| crystal | symmetry | case | method | lowest optical phonon at the zone centre (negative if imaginary) [cm⁻¹] |
|---|---|---|---|---|
| arsenous chloride (AsCl3) | R-3 | external pressure of 4 GPa | HSE06+D3 | 69.29 |
| Zn2Cd2MgO5 | Cm | - | PET-OMat-S (machine-learned potential) | 57.44 |
| C24H20ClNO2Se2 | P-1 | - | rVV10 | 21.54 |
| Ni7Sb | P-6m2 | - | SevenNet-0 (machine-learned potential) | 95.59 |
| NiCo4Ti | F-43m | - | MACE-MPA-0 (machine-learned potential) | 75.51 |
| ZrSO | Pnma | - | PET-MAD-S 1.6+D3(BJ) (machine-learned potential) | 71.53 |
| YGaN2 | R-3m | - | PBEsol | 91.54 |
| YRbCl2Br2 | R3m | - | PET-OMat-S (machine-learned potential) | 36.61 |